DFT results

r2SCAN meta-GGA predicts that tetragonal Hf4ZrCu (P4/mmm) has a density of states within about 0.4 eV of the Fermi level of 0.981 states/eV per atom.